formula; space group; functional; abs. cross section per particle volume (small sphere in water, 400–700 nm) [μm²/μm³]; abs. cross section per particle volume (small sphere in water, 700–1350 nm) [μm²/μm³]
V-Ga-Al compound V₆GaAl; Pm3̄, no. 200; r²SCAN; 11; 4.2
YGaBr (yttrium gallium bromide); P3̄m1, no. 164; r2SCAN+rVV10; 17; 2.7
NiRuSi₂ (nickel ruthenium silicide); P2₁, no. 4; r²SCAN; 8.6; 3.9
WB₂ (tungsten boride); Pmmn, no. 59; r²SCAN; 12; 5.5
ScTaP (scandium tantalum phosphide); Pnma, no. 62; r²SCAN; 14; 4.4
Ho-Cu-Sn compound Ho₃Cu₄Sn₄; C2/m, no. 12; r²SCAN; 12; 4.8
Ba₂EuReO₆ (barium europium rhenium oxide); I4/m, no. 87; r²SCAN; 0.16; 16
Nd-Ir compound NdIr₅; P6/mmm, no. 191; r²SCAN; 14; 2.9
ZrSnTe; P4/nmm; r²SCAN; 9.3; 3.2
Mg-Ga compound Mg₂Ga₇; P3̄1m, no. 162; r²SCAN; 5.2; 1.7
Heusler ErPd₂Sn; -; r²SCAN; 25; 5.8
Zr-Sn compound Zr₃Sn; Cmcm, no. 63; r²SCAN; 15; 5.2